Simulation summary

formula & symmetry & theory & result & experimental value \\
\hline
RbOsCl6 & P4/nmm & r²SCAN+rVV10 & theoretical density 3.54 g/cm^3; energy above the lowest-energy combination of other phases 26 meV per atom; E$_{coh}$ per atom 3.31 eV per atom & - \\
Ti2PbC & P63/mmc & DFT-r2SCAN & theoretical density 8.39 g/cm^3; energy above the lowest-energy combination of other phases -44 meV per atom; E$_{coh}$ per atom 5.63 eV per atom; density of states at the Fermi level 0.51 per eV per atom & density 8.55 g/cm³ (theoretical density from lattice parameters) \\
MnThTe3 & Cmcm & r²SCAN+rVV10 & theoretical density 7.54 g/cm^3; energy above the lowest-energy combination of other phases -24 meV per atom; E$_{coh}$ per atom 4.58 eV per atom & - \\
monoclinic CaFe$_{2}$GeO$_{6}$ & No. 5 & r²SCAN+U & theoretical density 4.46 g/cm^3 & - \\
ErNi4P2 & P4_2/mnm, No. 136 & DFT-r2SCAN & theoretical density 8.78 g/cm^3; energy above the lowest-energy combination of other phases -1 meV per atom; density of states at the Fermi level 0.69 per eV per atom & - \\
monoclinic CrSi$_{2}$O$_{5}$ & No. 12 & r²SCAN+U & theoretical density 2.60 g/cm^3; energy above the lowest-energy combination of other phases 65 meV per atom & - \\
triclinic La$_{2}$MnCrO$_{6}$ & No. 2 & DFT-r2SCAN & theoretical density 6.68 g/cm^3; energy above the lowest-energy combination of other phases 22 meV per atom; E$_{coh}$ per atom 6.24 eV per atom & - \\
monoclinic LiCuCl$_{2}$ & No. 12 & r²SCAN+rVV10 & theoretical density 3.16 g/cm^3; energy above the lowest-energy combination of other phases 76 meV per atom; E$_{coh}$ per atom 3.40 eV per atom & - \\
hexagonal CuTaS$_{2}$ & No. 186 & DFT-r2SCAN & theoretical density 7.91 g/cm^3; energy above the lowest-energy combination of other phases 52 meV per atom; E$_{coh}$ per atom 5.35 eV per atom & - \\
rhombohedral Ba$_{4}$Cd$_{3}$O$_{4}$S$_{3}$ & No. 160 & DFT-r2SCAN & theoretical density 5.12 g/cm^3; energy above the lowest-energy combination of other phases 12 meV per atom; E$_{coh}$ per atom 4.26 eV per atom & - \\
monoclinic Ni$_{2}$ZrTe$_{3}$ & No. 11 & r²SCAN+rVV10 & theoretical density 6.84 g/cm^3; energy above the lowest-energy combination of other phases 13 meV per atom; E$_{coh}$ per atom 4.47 eV per atom; density of states at the Fermi level 0.69 per eV per atom & - \\
LaRhTe & Pnma & DFT-PBE & theoretical density 8.24 g/cm^3; E$_{coh}$ per atom 5.25 eV per atom; density of states at the Fermi level 0.08 per eV per atom & - \\